Computed values

compound & symmetry & system & functional & computed band gap [eV] \\
\hline
WMoPd4 & P4/mmm & (101) surface, 10.6 Å film & r2SCAN & 0.00 \\
AlNi$_{2}$Mo & P4/mmm, tetragonal & - & MS-B86bl & 0.00 \\
SnHf$_{2}$Ca$_{3}$N$_{6}$ & C2/m, monoclinic & - & vdW-DF & 1.15 \\
Tl$_{5}$LaS$_{4}$ & C2/m, monoclinic & (100) face, d$_{slab}$ = 16.6 Å & HSE06 & 1.72 \\